Compound & Symmetry & Theory & Result \\
\hline
Ba₃Bi₂ScO₉ & P3̄m1 & r2SCAN meta-GGA & L* (CIELAB colour) 48; CIELAB a* (+ red, − green) -8; CIELAB yellow-blue coordinate b* 2; chroma in the CIE L*a*b* colour space 8 \\
Ba3LaTa3O12 & R3m & r2SCAN meta-GGA & CBM effective mass 2.20 m_0 \\
Y₂Pt₃AgAl₄ & P4̄m2 & r2SCAN meta-GGA & average net Bader charge per Y atom 1.80 e; average net Bader charge per Pt atom -3.18 e; average net Bader charge per Ag atom -1.10 e; average net Bader charge per Al atom 1.76 e \\
CsTl2TaO4 & Imm2 & r2SCAN meta-GGA & 5p-projected electron count per Cs site in the occupied bands 5.9; mean energy of the filled cesium 5p states measured from the valence band edge -7.21 eV; 6s-projected electron count per Tl site in the occupied bands 1.8; mean energy of the filled thallium 6s states measured from the valence band edge -3.02 eV; 6p-projected electron count per Tl site in the occupied bands 0.7; mean energy of the filled thallium 6p states measured from the valence band edge -2.11 eV \\
LiMnIn₄S₈ & Cm & r2SCAN meta-GGA & N(E_F) 0.015 per eV per atom \\
TiNb₂Zn & P4mm & r2SCAN meta-GGA & average Bader volume per Ti atom 12.2 Å³; average Bader volume per Nb atom 18.4 Å³; average Bader volume per Zn atom 17.9 Å³ \\
Ba2LuAg5S6 & C2/m & r2SCAN meta-GGA & average Bader volume per Ag atom 19.9 Å³; average Bader volume per Ba atom 25.9 Å³; average Bader volume per Lu atom 14.3 Å³; average Bader volume per S atom 26.1 Å³ \\
C8H18Cl6N10P6 & P-1 & HSE06 hybrid DFT & calculated E_g (direct) 5.09 eV; calculated band gap including spin-orbit coupling 5.03 eV \\
LiAlPo₂ & I4̄2d & r²SCAN+rVV10 & formation energy from the elements -0.55 eV/atom \\
NiNb2O6 & P321 & r²SCAN+U & CBM effective mass 2.50 m_0 \\
C₆H₁₈N₄O₇S₂ & P1̄ & r²SCAN+rVV10 & m_e* (DOS) 9.8 m_0; effective conduction band density of states (300 K) 7.7e+20 per cm³; ΔE to next CB 0.00 eV; m_h* 35 m_0; hole DOS mass m_dh 14 m_0; effective density of states in the valence band at 300 K 1.3e+21 per cm³ \\
Hf2ZrZnN & Cmcm & r2SCAN meta-GGA & 2p-projected electron count per N site in the occupied bands 4.1; centre of gravity of the occupied N 2p states with respect to the Fermi energy -5.20 eV \\